Calculated properties

According to DFT (PBE), Rh$_2$PS$_3$ in P2$_1$ has a calculated band gap of 0.00 eV.